Simulation summary

adsorbate-free Co(0001), O atom (bonded to C, and to 3 Co of the surface) of intact adsorbed acetone, coverage 1.19 per nm² | r2SCAN ΔSCF on r2SCAN+rVV10 geometries (remark: not checked against measurements) | core-level O 1s binding-energy shift (relative to O bonded to C in gaseous acetone, after adding the adsorbate-free surface's work function): -1.38 eV | initial-state part of the O 1s shift (relative to O bonded to C in gaseous acetone, after adding the adsorbate-free surface's work function): 2.72 eV | final-state (screening) part of the O 1s shift (relative to O bonded to C in gaseous acetone, after adding the adsorbate-free surface's work function): -4.10 eV
aqueous conversion of [As(C2O4)2(OH)2]⁻ (octahedral, singlet, ligand bound by 4 carboxyl O) to [As(C2HO4)(C2O4)(OH)3]⁻ (octahedral, singlet, ligand bound by 3 carboxyl O, protonated at carboxyl O), balanced by liquid water; ligand, in any protonation state: oxalate | ωB97M-V/SMD//B3LYP-D4 with no outer waters (remark: not checked against measurements) | standard Gibbs energy change at 25 °C: 27.6 kJ/mol
gaseous BCl2(NEt2), name: dichloro(diethylamino)borane | G0W0@ωB97X-D3(BJ)//ωB97X-D3(BJ) (remark: not checked against measurements) | binding energy of occupied level 22 (counted from the highest, with levels of like energy grouped): 28.8 eV
trisilylamine adsorbed on hydroxylated monoclinic HfO2(-111), with 2.3 terminal OH, 2.3 bridging OH and 2.3 H2O per nm², coverage 0.76 per nm², intact | r2SCAN+rVV10 | deformation energy of the surface: 2.46 eV | deformation energy of the adsorbate: 3.03 eV | interaction energy of the deformed adsorbate and surface: -6.23 eV | nonlocal dispersion term of the adsorption energy: -0.65 eV
polar orthorhombic (Pca21) HfO<sub>2</sub> with Tb on 12.5% of the cation sites and compensating vacancies on 3.12% of the O sites, stress-free, one quasi-random Hf28Tb4O62 cell, uniform polarization reversal with the polar and spacer layers swapping roles | HSE06 on r2SCAN+rVV10 geometries (remark: 4f levels left out) | computed band gap (at the transition state): 5.54 eV
SiC (space group P6<sub>3</sub>mc), wurtzite structure, in shear on (0001) along [1-100], other stresses relaxed | r2SCAN | strain normal to the plane (at 1.4% shear strain): 0.0 % | strain normal to the plane (at 3.5% shear strain): 0.0 % | strain normal to the plane (at 7% shear strain): 0.1 % | strain normal to the plane (at 10.5% shear strain): 0.2 % | strain normal to the plane (at 14% shear strain): 0.2 % | strain normal to the plane (at 17.5% shear strain): 0.3 %
α-Al2O3 (space group R-3c), Zr on Al's site, neutral, 1 unpaired electron, 1e20 defects/cm³, 300 K, relaxation-time approximation | PBEsol (partly with r2SCAN force constants) + T-matrix and Boltzmann transport (remark: the same calculation in r2SCAN missed its lab check; leaves out scattering by the defect's spin or reorientation; sensitive to a small gap between the defect's levels) | phonon frequency (below which 50% of the heat is carried): 4.3 THz | phonon mean free path (below which 50% of the heat is carried): 35 nm
SiO<sub>2</sub>(101) (α-cristobalite, single SiOH: 4.9 nm⁻²), Cl atom (bonded to Ga; one of 5 alike) of intact adsorbed Ga2Cl6, coverage 0.61 per nm² | r2SCAN+rVV10 (remark: partly dissociated, with a bond stretched by over 18%) | bond length Cl-Ga: 2.11 Å | height above the adsorbate-free surface's top heavy atom: 2.1 Å